Calculated properties

[RPBE] tungsten (W) (#229), ordered substitutional alloy with Ag occupying 1/16 of the W sites, charge-neutral W15Ag cell with Pm-3m symmetry: average lattice parameter a referred to the host unit cell = 3.202 Å